Computed values

crystal, space group, case, functional, remark, result
one B-for-Al substitution 2.9 Å deep in NiAl(100) with Al termination, -, -, r2SCAN+rVV10 on rescaled rev-vdW-DF2 geometries, the same calculation in rev-vdW-DF2 missed its lab check on pure metals, segregation energy relative to the equivalent site 5.7 Å below the surface (negative if this site is favored) -0.01 eV
zinc blende gallium phosphide, -, "gallium-site manganese, charge 0, spin 2, about C3v symmetry, nucleus: Ga with 4 P at 2.36 to 2.37 Å, 3.86 Å from the atom with the most spin, mean of 3 alike", r2SCAN on HSE06 geometries, the isotropic part lacks core polarization; in a test radical the isotropic part was over 25% off the all-electron value, "⁶⁹Ga isotropic hyperfine coupling 21.1 MHz; b(⁶⁹Ga) (axial hf term, A∥ = a + 2b) 0.96 MHz"
amorphous In-Ga mixed oxide with a molar In-to-Ga ratio of 2:1, -, "In atom (neighbours O at 2.09, 2.10, 2.12, 2.17 and 2.25 Å; nearest metal Ga at 3.03 Å; 2.55 Å from the defect) at an O vacancy (charge +2; the missing O was bonded to 3 In; nearest metals In at 2.3 Å, In at 2.6 Å, Ga at 2.9 Å, In at 3.3 Å and Ga at 3.4 Å)", LAK on r2SCAN geometries, "such values missed their lab check, which had only other elements; a learned potential made the glass", C_Q(¹¹⁵In) 213 MHz; asymmetry parameter of the nuclear quadrupole interaction 0.56
NbAl3 (niobium trialuminide), I4/mmm, "interstitial sulfur atom, most stable site, S next to 3 Al and 2 Nb, S taken from S2 gas", r2SCAN, not checked against measurements, dissolution energy neglecting zero-point vibrations 3.25 eV; ZPE-corrected solution energy 3.31 eV
O vacancy with added NH near the a-Al2O3/a-InGaZnO4 interface, -, 1.5 Å into the amorphous InGaZnO4 from interface 1, HISS, one site in one model; a nearby site is lower; a lower state of another sort isn't counted; a lower structure may be missing; the passivant doesn't stay bonded at the defect; includes a wider rearrangement of the stack; an unsure charge correction; not checked against measurements, "E_pass (N2 and H2 molecular references, < 0 if exothermic) at EF = E_midgap of amorphous InGaZnO4 -1.87 eV; passivation reaction energy (negative if exothermic) from NH3, releasing H2, Fermi level at mid-gap of amorphous InGaZnO4 -0.64 eV"
SiCl4* → SiCl3* + Cl* over Ni-terminated δ-Ni2Si(100) (axes b < a < c) in the presence of 13.4 Si per nm², -, 1.05 nm² cell, RPBE//rev-vdW-DF2, the saddle is mainly another motion than the bond's breaking; it binds differently on the clean surface; the clean surface's value is doubtful, "transition-state destabilisation relative to the clean surface, both energies referenced to the gas (positive = less stable) 0.47 eV"
Al3Sc (scandium trialuminide), Pm-3m, "migration of the sulfur interstitial, under 1 bar each of H2S and H2, as if the solution stayed dilute and no compound formed", RPBE + harmonic transition-state theory on rescaled r2SCAN geometries and vibrations, not checked against measurements, log10 permeability in atoms/(m·s) at 400 °C -2.9
ferroelectric orthorhombic hafnium oxide, -, "hafnium-site scandium adjacent to oxygen-site nitrogen, charge +3, spin 1/2, on the O site with 3 Hf at a mean 2.10 Å, about C1 symmetry, nucleus: O with 1 N at 1.34 Å, 1 Sc at 2.14 Å and 2 Hf at 2.36 to 2.81 Å, 1.34 Å from the atom with the most spin", r2SCAN on HSE06 geometries, the electron may be partly the host's own, eQV_zz/h at the ¹⁷O nucleus -12.0 MHz; net spin within the atom's Voronoi cell 0.189 electrons
"rock salt-type AlN:Mg,Ge (4.17% Mg, 4.17% Ge, relative to all cations)", -, "stress-free, one quasi-random Al44Mg2Ge2N48 cell", r2SCAN+rVV10, -, effective coordination number of N 6.0; average length of bonds to N 2.023 Å
GaF3(01-12) at its fivefold site, -, "ligand transfer F* + AlH(CH3)2 → H* + AlF(CH3)2, which hands H to a top Ga atom (originally bonded to 5 F), 2.01 nm² cell", r2SCAN+rVV10, not checked against measurements, "initial-state adsorption energy E_ads (negative values indicate binding) -2.86 eV; net reaction energy including product desorption, relative to the separated reactants -0.60 eV; final-state energy before desorption, relative to the separated reactants -3.32 eV; desorption energy (E_des) of the gas-phase product 2.72 eV"
gaseous Ti(CH3C(O)O)Br3, -, -, ωB97X-D3(BJ), -, permanent dipole moment 4.18 D
"Ge(100)-(2×1), with one H on each dimer atom", -, "etch step (*Ge)2(*GeH)GeBr + HCl(g) → (*Ge)2GeBrCl + *GeH2 (HCl breaking the Ge-Ge dimer bond), 1.28 nm² cell", transition-state theory on HSE06-D3(BJ)//r2SCAN+rVV10, r2SCAN+rVV10 missed its lab check on barriers; a lower path may exist, "log10 reaction rate (s⁻¹ per free site, from gas, 1 Torr, 25 °C) -18.9; log10 reaction rate (s⁻¹ per free site, from gas, 1 Torr, 250 °C) -9.4; log10 reaction rate (s⁻¹ per free site, from gas, 1 Torr, 600 °C) -4.3; log10(k/s⁻¹) for barrier crossing from the adsorbed state at 25 °C -13.9; log10(k/s⁻¹) for barrier crossing from the adsorbed state at 250 °C -2.7; log10(k/s⁻¹) for barrier crossing from the adsorbed state at 600 °C 3.3"